Ca5 Cl10 Sb2 Te3 (space group R-3m) was studied in r²SCAN+rVV10, where its calculated density equals 3.39 g/cm³, its signed distance to the hull of all other phases (positive above) equals 28 meV atom⁻¹ and its cohesive energy per atom equals 3.98 eV/atom. ScAsS (space group P4/nmm) was studied in DFT-PBE, where its calculated density equals 4.58 g/cm³, its signed distance to the hull of all other phases (positive above) equals 39 meV atom⁻¹, its cohesive energy per atom equals 4.73 eV/atom and its electronic DOS g(EF) equals 0.084 per eV per atom. Within r²SCAN+rVV10, Ba(OH)2·H2O (space group Pmc2_1) is found to have a calculated density of 3.79 g/cm³, a signed distance to the hull of all other phases (positive above) of -3 meV atom⁻¹ and a cohesive energy per atom of 4.17 eV/atom. When Ba(OH)2(H2O) (phase not stated) is measured, the density is 3.743 g/cm³ (298 K). the potassium lithium selenide KLiSe (space group P4/nmm) was studied in DFT-r2SCAN, where its calculated density equals 2.84 g/cm³, its signed distance to the hull of all other phases (positive above) equals -48 meV atom⁻¹ and its cohesive energy per atom equals 3.06 eV/atom.